Calculated properties

We ran LC-ωPBE-D3(BJ)/SMD//B3LYP-D4 on aqueous OH⁻ attack on the Si-H bond of SiH(SiH3)2-H, a cluster model of silicon, in the presence of N(CH3)4⁺ (3 further explicit waters, etchant at 1 mol/L, its parts already together, associative path) (remark: this method missed its lab check; the change with temperature is unreliable; rough, as its top isn't a saddle) and found that its log10 of the Eyring rate per bond in s⁻¹ (80 °C, 1 mol/L of preassociated etchant) is 0.5. We ran DD-r²SCAN on the Zn–Cd complex (ZnGa–CdGa) in wurtzite gallium nitride (P63mc) (net spin 1 μB at charge -1 and 0 μB at charge -2, in a metastable form at charge -2) (remark: the pair isn't bound at some charges; such values missed their lab check) and found that its vertical emission energy if radiative (electron capture at charge -1) is 1.68 eV, its vertical photoionization energy (electron release from charge -2) is 2.57 eV, its vertical emission energy if radiative (hole capture at charge -2) is 1.12 eV and its vertical photoionization energy (hole release from charge -1) is 2.01 eV. When HfSSe (Se/Hf/S, bottom to top) atop monolayer HfS2, AbC BaC stacking (sites lettered from the bottom, anions in capitals, strained to a common lattice) is calculated with rev-vdW-DF2 (remark: not checked against measurements), the electrostatic potential step (vacuum above minus below) is -66.9 mV, the interlayer shear mode of rigid layers is 12.7 cm-1 and the interlayer breathing mode of rigid layers is 29.7 cm-1. We ran LAK on r²SCAN geometries on a Ga atom (bonded to 6 O; 3.41 Å from the defect) at an O vacancy holding one H (charge -1; as H on metal; the missing O was bonded to 2 In and 1 Ga; nearest metals Ga at 1.5 Å, In at 2.0 Å, In at 2.6 Å, In at 3.2 Å and Ga at 3.2 Å) in amorphous In-Ga-O with In:Ga = 2:1 (remark: such values missed their lab check; a learned potential made the glass; it may ionize in a larger cell; metals trap two of the electrons, and in HSE06 such forms are almost never as stable as charge +1; the sign means little, as η is near 1) and found that its quadrupole coupling C_Q of ⁷¹Ga is 13.0 MHz. When aqueous-phase [V(C6H4O2)(H2O)4]+ (octahedral, triplet, ligand bound by 2 phenolic O; ligand, in any protonation state: catecholate) is calculated with B3LYP-D4/C-PCM with 12 explicit outer waters, the mean bond length from V to the ligand's phenolic O is 1.970 Å, the mean bond length from V to water is 2.057 Å, the number of hydrogen bonds donated to the outer waters is 8 and the number of hydrogen bonds accepted from the outer waters is 4. When a single Ge impurity in hydrogenated a-SiC with 42% H (charge 0, mean over cells' lowest sites) is calculated with DD-PBE0 on r²SCAN geometries (remark: not checked against measurements; the glass is a bond-switching model), the solution energy (against a free Ge atom) is -2.65 eV. When the etch step (*Ge)GeF3 + Br(g) → *Ge• + GeBrF3(g) (Br• breaking the last Ge-Ge back bond; once the site has reacted with 2 F2) on mono-F-terminated Ge(100)-(2×1) (one F bonded to each dimer atom) (1.28 nm² cell) is calculated with rev-vdW-DF2//r²SCAN+rVV10 (remark: r2SCAN+rVV10 missed its lab check on barriers; a barrierless path may exist; any barrier to the etchant's arrival is left out; its electronic state is in doubt; semilocal DFT tends to lower or remove radicals' barriers; the saddle covers only a later part of the step), the activation barrier (from the start of the path) is -0.02 eV. When Hf–O bond cleavage by HF in the hafnium silicate cluster model Hf(OSiH3)2(OH)-OSiH3 in aqueous solution (3 further explicit waters, etchant at 1 mol/L, a path on which the metal first binds the new group) is calculated with ωB97M-V/C-PCM//B3LYP-D4 (remark: this method missed its lab check; includes the metal's uptake of water; the metal may hold too few waters; forms with a further bridge, which can be much lower, were left out), the Gibbs energy of the reactant complex relative to the separated reactants (25 °C) is -69.6 kJ/mol, the Gibbs energy of the first transition state relative to the separated reactants (Hf-F forms, 25 °C) is -27.1 kJ/mol, the Gibbs energy of the first intermediate relative to the separated reactants (with the bond whole and a new group other than water on the metal, 25 °C) is -105.4 kJ/mol, the Gibbs energy of the second transition state relative to the separated reactants (3 H transfers, 25 °C) is -67.0 kJ/mol, the Gibbs energy of the second intermediate relative to the separated reactants (with the bond whole and a new group other than water on the metal, 25 °C) is -76.8 kJ/mol and the Gibbs energy of the third transition state relative to the separated reactants (Hf-O breaks, 25 °C) is -43.3 kJ/mol. When a Zn atom (bonded to 4 O at 1.92 to 1.98 Å) in amorphous Ga-Zn-O with Ga:Zn = 1:5 (defect-free, quenched sample 7) is calculated with r²SCAN with semicore states (remark: such values missed their lab check; a learned potential made the glass), the quadrupole coupling C_Q of ⁶⁷Zn is -17.7 MHz. We ran r2SCAN meta-GGA on a Ga atom (bonded to 5 O; to 6 O without the defect; 3.30 Å from the defect) at an O vacancy (charge 0; the missing O was bonded to 3 Ga; nearest metals Ga at 1.4 Å, Ga at 1.6 Å, Ga at 2.6 Å, Ga at 3.3 Å and Ga at 3.3 Å) in amorphous Ga-Zn-O with Ga:Zn = 5:1 (remark: not checked against measurements; a learned potential made the glass; includes a lasting rearrangement of the glass; with the core hole its sign may differ) and found that its initial-state Ga 1s binding-energy shift (relative to its element's mean in the defect-free film) is -0.03 eV and its initial-state Ga 1s binding-energy shift (relative to the same atom without the defect) is 0.20 eV. When interstitial N (N_i) in monoclinic zirconium dioxide (P21/c) (net spin 1 μB at charge 0 and 0 μB at charge -1, in a metastable form at charge 0) is calculated with HISS + one-dimensional multiphonon theory with HSE06 coupling (remark: one charge is never the lowest (negative U); depends on where the coupling is taken; such values missed their lab check badly, and real capture can be far faster), the direct multiphonon capture cross-section at 300 K (electron capture at charge 0) is 5.7e-21 cm². We ran HSE06 hybrid DFT on freestanding 1T-ZrSe2 monolayer with one Pt adatom (remark: not checked against measurements) and found that its binding energy of the free neutral atom to the sheet (positive if bound) is 4.26 eV. We ran binary-encounter-Bethe (BEB) theory on G0W0 levels//ωB97X-D3(BJ) on gaseous SiHFBr2 (name: dibromofluorosilane) (remark: not checked against measurements) and found that its total electron-impact ionization cross section at 100 eV is 11.5 Å², its total electron-impact ionization cross section at 200 eV is 8.95 Å², its total electron-impact ionization cross section at 500 eV is 5.18 Å² and its total electron-impact ionization cross section at 1000 eV is 3.13 Å². When the aqueous reaction of the HF2⁻ ion with TiF3–OSi(OH)3 (a molecular model of titanium silicate) to cleave the Ti–O linkage (3 further explicit waters, etchant at 1 mol/L, a path on which the metal first binds the new group) is calculated with ωB97M-V/SMD//B3LYP-D4 (remark: this method missed its lab check; the change with temperature is unreliable; the metal has fewer neighbors than in many solids, so may react far more easily than its film; the metal may hold too few waters; ωB97M-V's barriers on metals are below measured ones; forms with a further bridge, which can be much lower, were left out), the Gibbs energy barrier at 80 °C (largest rise from the reactants or any minimum reached first) is 36.8 kJ/mol and the log10 of the Eyring rate per bond in s⁻¹ (80 °C, 1 mol/L of etchant) is 7.4. When the etch step (*O)3Si(NH2) + H2O(g) → (*O)3Si(OH) + NH3(g) (H2O replacing NH2) on α-cristobalite SiO2(101) with 4.9 NH2 per nm² (1.63 nm² cell) is calculated with HSE06-D3(BJ)//r²SCAN+rVV10 with a CCSD(T) cluster correction (remark: r2SCAN+rVV10 missed its lab check on barriers; the surface is metastable, as it has a lower form), the activation barrier (from the adsorbed state) is 1.61 eV, the transition-state energy (relative to the separated reactants) is 1.11 eV and the reverse barrier (from the adsorbed products) is 1.71 eV. When N on O's site next to interstitial H in θ-Al2O3 (C2/m) (charge +1, spin 1/2, on the O site with 3 Al at a mean 1.79 Å, about C1 symmetry, nucleus: O with 3 Al at 1.75 to 1.87 Å, 2.9 Å from the atom with the most spin) is calculated with HSE06 hybrid DFT (remark: this charge is never the stable one), the net p spin on the atom (in its PAW sphere) is 0.016 electrons. We ran HISS on Pd at the Mg position (PdMg) in rock salt magnesium oxide (net spin 2 μB at charge 0 and 1 μB at charge -1) (remark: this method missed its lab check) and found that its transition level above valence band (0/-1) is 4.88 eV and its transition level below conduction band (0/-1) is 2.93 eV. We ran PW6B95-D3(BJ)//ωB97X-D3(BJ) on the reactant complex of the gas-phase ligand exchange Pt(acac)2 + BCl3 → Pt(acac)Cl + BCl2OC(CH3)(CHC(CH3)(O)) (singlet; acac: acetylacetonate) (remark: not checked against measurements) and found that its enthalpy at 298 K relative to the separated reactants is -13.1 kJ/mol. We ran transition-state theory on r²SCAN+rVV10 on the reaction Se-Se + CH3OH → Se-OCH3 + H-Se of one molecule with one Se-Se bond in amorphous GeSe2 (at one 2.35 Å bond picked as typical, with the attacked Se bonded to 1 Se and 1 Ge, and the leaving Se to 1 Se and 1 Ge at an angle of 100° to the bond) (remark: not checked against measurements; a learned potential made the glass; the highest of 2 saddles; no tunnelling or back reaction) and found that its log10 of the prefactor in s⁻¹ (including the zero-point term, 25 °C) is 14.7, its log10 of the rate constant in s⁻¹ (once the molecule is beside the bond, 400 °C) is -5.4, its log10 of the rate per bond in s⁻¹ (in equilibrium with the gas at 1 bar, 400 °C) is -10.2, its log10 of the prefactor in s⁻¹ (including the zero-point term, 400 °C) is 13.3, its log10 of the rate constant in s⁻¹ (once the molecule is beside the bond, 900 °C) is 2.2 and its log10 of the rate per bond in s⁻¹ (in equilibrium with the gas at 1 bar, 900 °C) is -3.7. When Zn2SnO4 (P4122) with Sb on 12.5% of the Sn sites (1.5×10²¹ cm⁻³) (periodic array of neutral dopants, at the undoped r2SCAN lattice, no spin-orbit coupling) is calculated with LAK on r²SCAN geometries (remark: not checked against measurements; the Fermi level is uncertain), the Fermi level above the conduction band edge is 1.342 eV. When Pd at the Hf position (PdHf) in monoclinic hafnia (P21/c) (charge +2, spin 1, about C1 symmetry) is calculated with DD-PBE0 on HSE06 geometries, the net spin on all the Hf atoms is -0.05 electrons, the net spin on all the O atoms is 1.98 electrons and the net spin on all the Pd atoms is 0.07 electrons. We ran rev-vdW-DF2 on CH3 adsorbed on Co/Si-terminated CoSi(100) precovered with 2.6 acac per nm² (1.56 nm² cell, acac: acetylacetonate) and found that its net Bader charge on the adsorbate is -0.27 e, its work function change on adsorption is 0.01 eV and its highest harmonic wavenumber of the adsorbate is 3077 cm-1. We ran PBEsol on HSE06 geometries on the Se–Se complex (SeSi–SeSi) in diamond cubic silicon (charge +1, spin 1/2, about D3d symmetry, nucleus: Si with 4 Si at 2.35 to 2.36 Å, 5.86 Å from the atom with the most spin, mean of 12 alike) (remark: probably depends on the cell's size; sensitive to the k-mesh; the isotropic part lacks core polarization) and found that its isotropic ²⁹Si hyperfine coupling a is -9.74 MHz and its axial ²⁹Si hyperfine coupling b (A∥ = a + 2b) is -0.29 MHz. We ran DD-PBE0 on HSE06 geometries on Ir on Sn's site in rutile SnO2 (P42/mnm) (charge +2, spin 1/2, about D2h symmetry, nucleus: Sn with 6 O at 2.04 to 2.16 Å, 3.75 Å from the atom with the most spin, mean of 4 alike) (remark: the isotropic part lacks core polarization) and found that its isotropic ¹¹⁹Sn hyperfine coupling a is 19.6 MHz and its axial ¹¹⁹Sn hyperfine coupling b (A∥ = a + 2b) is 0.64 MHz.